Simulation summary

zincblende InP, O substitutional on P, charge 0, spin 1/2, about Td symmetry, nucleus: P with 4 In at 2.56 Å, 10.22 Å from the atom with the most spin, mean of 4 alike; HSE (remark: the isotropic part lacks core polarization); smallest-magnitude principal value of the ³¹P hyperfine tensor 3.57 MHz; ³¹P principal hyperfine coupling constant (intermediate in magnitude) 3.57 MHz; ³¹P principal hyperfine coupling constant (largest in magnitude) 3.79 MHz
zinc-blende GaP (F-43m), vacancy of Ga next to a vacancy of P, charge -3, spin 1/2, about Cs symmetry, nucleus: P with 4 Ga at 2.36 to 2.37 Å, 6.03 Å from the atom with the most spin, mean of 2 alike; HSE (remark: the isotropic part lacks core polarization); smallest-magnitude principal value of the ³¹P hyperfine tensor 56.9 MHz; ³¹P principal hyperfine coupling constant (intermediate in magnitude) 58.2 MHz; ³¹P principal hyperfine coupling constant (largest in magnitude) 70.7 MHz
β-Si3N4, complex formed by the H interstitial and a P substitutional on Si, charge -1, spin 1/2, about C1 symmetry, nucleus: P with 2 N at 1.74 to 1.76 Å, part of the defect and with the most spin; HSE (remark: this charge is never the stable one; the isotropic part lacks core polarization); smallest-magnitude principal value of the ³¹P hyperfine tensor 15.8 MHz; ³¹P principal hyperfine coupling constant (intermediate in magnitude) 43.8 MHz; ³¹P principal hyperfine coupling constant (largest in magnitude) 851 MHz